Computed values

HSE06 on r²SCAN+rVV10 geometries gives ZrO₂:Sr,Ta (6.25 and 12.5 cat%, respectively) in the monoclinic P21/c phase (stress-free, one quasi-random Zr26Ta4Sr2O64 cell) (remark: not checked against measurements) a calculated band gap (counting any defect levels) of 5.05 eV. ωB97M-V//r²SCAN+rVV10 gives the reaction Mg(CF3COO)* + F* → Mg vacancy + MgF(CF3COO)(g) at a top Mg atom (originally bonded to 5 F) on MgF2(110) (1.58 nm² cell) (remark: not checked against measurements) an energy required for desorption of the etch product of 6.03 eV. DD-r²SCAN gives substitutional B on the Si site neighboring C on the Si site in 4H-CSi (in its lowest form at each charge) (remark: not checked against measurements) a relaxation volume at charge +1, Fermi level at the top of the valence band of -12.6 Å^3, a ΔV_rel (q = +1, E_F = E_C) of -12.1 Å^3, a formation energy shift per percent of tensile biaxial (001) strain, q = +1, at E_F = E_V of 289 meV/%, a strain derivative of the defect formation energy for uniaxial stress along [100] (tensile strain positive), charge state +1, E_F at the VBM, minimum over defect orientations of 49 meV/% and an upper limit over orientations of the formation energy vs. tensile strain slope, uniaxial stress along [100], charge +1, Fermi energy at the valence band edge of 170 meV/%. PBE0-D3(BJ)/SMD//B3LYP-D4 with no outer waters predicts that the aqueous conversion of [Ba(H2PO4)(H2O)8]⁺ (capped square antiprismatic, singlet, ligand bound by 1 phosphoryl O, protonated at phosphoryl O ×2) to [Ba(H2PO4)(H2O)6]⁺ (square antiprismatic, singlet, ligand bound by 1 phosphoryl O and 1 phosphoryl OH, protonated at coordinated phosphoryl O and phosphoryl O) (balanced by liquid water; ligand, in any protonation state: phosphate) (remark: not checked against measurements) has a standard Gibbs free energy change at 25 °C of -16.1 kJ mol⁻¹. GGA-PBEsol predicts that a single Au adatom at a close-packed step of W(110) (remark: the same calculation in r2SCAN+rVV10 missed its lab check on barriers) has an activation energy for adatom hopping on the upper terrace of 0.258 eV, a migration barrier along the step bottom, by hopping of 0.279 eV, a barrier for adatom descent by rolling over the step edge, from the upper-edge site of 0.262 eV and an excess energy of the hop-down transition state over the terrace-hop transition state of 0.010 eV. HSE06 on r²SCAN geometries predicts that an O atom (bonded to 2 In and 2 Zn; 3.66 Å from the defect) at an O vacancy (charge +2; the missing O was bonded to 2 In and 2 Zn; nearest metals Zn at 1.9 Å, In at 1.9 Å, Zn at 2.0 Å, In at 2.5 Å and Zn at 3.0 Å) in amorphous In-Zn-O with In:Zn = 1:2 (remark: such values missed their lab check; a learned potential made the glass) has a ¹⁷O QCC (C_Q) of 1.51 MHz. transition-state theory on RPBE//r²SCAN+rVV10 gives the etch step CH3Cl(g) → CH3 (on 1 As) + Cl (on 1 In) (CH3Cl breaking its C-Cl bond) on clean (110) facet of In₀.₅Ga₀.₅As (1.46 nm² cell) (remark: not checked against measurements; the alloy is an ordered stand-in) a log₁₀[r(1 Torr, 25 °C)/s⁻¹] for reaction from the gas phase (r per free site) of -12.0, a log₁₀[r(1 Torr, 250 °C)/s⁻¹] for reaction from the gas phase (r per free site) of -5.9 and a log₁₀[r(1 Torr, 600 °C)/s⁻¹] for reaction from the gas phase (r per free site) of -2.5. r²SCAN-D4//ωB97X-D3(BJ) gives e⁻ + Pd(NH₂)(acetylacetonate) → Pd(NH₂)⁺ + acetylacetonate + 2 e⁻ in the gas phase (acac: acetylacetonato) (remark: not checked against measurements) an E_th (thermochemical, 0 K) of 11.01 eV. r²SCAN gives a Ga atom (bonded to 4 O; 3.47 Å from the defect) at an O vacancy (charge 0; the missing O was bonded to 1 Ga and 2 Zn; nearest metals Zn at 1.3 Å, Ga at 1.6 Å, Zn at 1.7 Å, Zn at 3.4 Å and Ga at 3.5 Å) in amorphous Ga-Zn oxide (Ga:Zn = 1:2) (remark: such values missed their lab check; a learned potential made the glass) a gallium-71 quadrupolar coupling C_Q of -17.6 MHz and an asymmetry parameter of the nuclear quadrupole interaction of 0.88. PBEsol ΔSCF on r²SCAN+rVV10 geometries gives a C atom (in C3H9Si; bonded to 3 H and Si; C-Si 1.88 Å) of reacted SiMe3Cl (split into C3H9Si (on N) and Cl (on Si)) on bare β-Si3N4(10-10) (coverage 0.76 per nm²) (remark: not checked against measurements; other products may be lower) a C 1s XPS chemical shift vs. C bonded to 3 H and one Si in gas-phase TMCS of -0.61 eV. harmonic transition-state theory on optB88-vdW//rev-vdW-DF2 predicts that the dissociation of adsorbed CHCHO into adsorbed CHCO and H on Rh(100) (remark: the same calculation in rev-vdW-DF2 missed its lab check on barriers) has a decadic logarithm of the forward rate coefficient in s⁻¹ at 200 °C of 7.0, a decadic logarithm of the forward rate coefficient in s⁻¹ at 300 °C of 8.1, a decadic logarithm of the forward rate coefficient in s⁻¹ at 400 °C of 8.9 and a log10 of the reverse rate coefficient in s⁻¹ per surface site at 300 °C, for unit coverages of the reacting species of 5.0. RPBE//rev-vdW-DF2 predicts that BH2 adsorbed on Ir(111) precovered with 7.8 Cl per nm² (1.03 nm² cell) (remark: the same calculation in rev-vdW-DF2 missed its lab check on clean surfaces; the layer rearranges into a higher form than its reference, and a lower one may exist; an adsorbed state may be short-lived; the search may have missed a lower arrangement of the layer) has an E_f (vs. BH₃(g), H₂(g)) of -0.86 eV and a change in adsorbate binding energy from the clean surface (positive = weakened, negative = strengthened) of 0.89 eV.